Calculations on TiN (spin-unpolarized) with r²SCAN yield a ρ of 5.42 g/cm³, an E$_{coh}$ of 6.68 eV atom⁻¹ and a Fermi-level density of states of 0.407 per eV per atom. In the lab, TiN (face-centred cubic, Fm-3m) shows a density of 5.4 g/cm³ (298 K). In the lab, TiN (rock-salt, Fm-3m) shows a cohesive energy of 6.7 eV per atom. Calculations on LiGe3P3 in Pmc21 with r²SCAN yield a ρ of 3.64 g/cm³, an energy above the convex hull of competing phases of 3 meV per atom and an E$_{coh}$ of 3.55 eV atom⁻¹. With r²SCAN+rVV10, we obtain for BiAsO$_{4}$ in I4$_{1}$/a, #88 a ρ of 7.68 g/cm³, an energy above the convex hull of competing phases of -148 meV per atom and an E$_{coh}$ of 4.34 eV atom⁻¹. In experiments on it, the density is 7.64 g/cm³ (tetrarooseveltite, scheelite type, from X-ray cell). With r²SCAN+rVV10, we obtain for BiPdSe in P213 a ρ of 9.71 g/cm³, an energy above the convex hull of competing phases of -32 meV per atom, an E$_{coh}$ of 3.65 eV atom⁻¹ and a Fermi-level density of states of 0.39 per eV per atom. In the lab, it shows a density of 9.86 g/cm³ (padmaite). With r²SCAN, we obtain for CaMg$_{6}$Ga$_{2}$ in C2/m, #12 a ρ of 2.53 g/cm³, an energy above the convex hull of competing phases of 109 meV per atom, an E$_{coh}$ of 2.10 eV atom⁻¹ and a Fermi-level density of states of 0.38 per eV per atom. With r²SCAN, we obtain for MgZr$_{3}$N in Cmcm, #63 a ρ of 5.55 g/cm³, an energy above the convex hull of competing phases of 33 meV per atom, an E$_{coh}$ of 5.52 eV atom⁻¹ and a Fermi-level density of states of 0.47 per eV per atom. With r²SCAN, we obtain for SrV3O9 in C2221 a ρ of 2.89 g/cm³, an energy above the convex hull of competing phases of 127 meV per atom and an E$_{coh}$ of 5.68 eV atom⁻¹. With HSE06+D3, we obtain for YW$_{7}$S$_{16}$ in R3m, #160 a ρ of 7.49 g/cm³ and an energy above the convex hull of competing phases of 209 meV per atom. With r²SCAN+rVV10, we obtain for ordered Hf$_{0.5}$Zr$_{0.5}$ in P4/mmm, #123 a ρ of 9.90 g/cm³, an energy above the convex hull of competing phases of 106 meV per atom, an E$_{coh}$ of 6.25 eV atom⁻¹ and a Fermi-level density of states of 1.39 per eV per atom. With r²SCAN, we obtain for D03 Fe3Co in Fm-3m a ρ of 8.25 g/cm³, an energy above the convex hull of competing phases of 17 meV per atom, an E$_{coh}$ of 4.79 eV atom⁻¹ and a Fermi-level density of states of 0.32 per eV per atom. With r²SCAN+U, we obtain for Mn$_{16}$SnSi$_{15}$O$_{48}$ in P1, #1 a ρ of 3.91 g/cm³ and an energy above the convex hull of competing phases of 20 meV per atom. Calculations on ordered Sc$_{0.5}$Ga$_{0.5}$N in P3m1, #156 with r²SCAN yield a ρ of 5.06 g/cm³, an energy above the convex hull of competing phases of 191 meV per atom and an E$_{coh}$ of 5.34 eV atom⁻¹. With r²SCAN, we obtain for Y4ThN4 in I4/m a ρ of 6.94 g/cm³, an energy above the convex hull of competing phases of 112 meV per atom, an E$_{coh}$ of 6.25 eV atom⁻¹ and a Fermi-level density of states of 0.39 per eV per atom. With r²SCAN, we obtain for Sr$_{2}$BN$_{2}$F in Pnma, #62 a ρ of 3.94 g/cm³, an energy above the convex hull of competing phases of -18 meV per atom and an E$_{coh}$ of 5.42 eV atom⁻¹. In the lab, Sr2BN2F (orthorhombic) shows a density of 3.933 g/cm³ (X-ray density). With r²SCAN, we obtain for Ni$_{5}$IrIn$_{3}$PbSn$_{2}$ in Pmm2, #25 a ρ of 9.90 g/cm³, an E$_{coh}$ of 4.04 eV atom⁻¹ and a Fermi-level density of states of 0.53 per eV per atom. With r²SCAN+rVV10, we obtain for hexagonal perovskite Ba$_{5}$Nb$_{4}$O$_{15}$ a ρ of 6.31 g/cm³, an energy above the convex hull of competing phases of -58 meV per atom and an E$_{coh}$ of 6.65 eV atom⁻¹.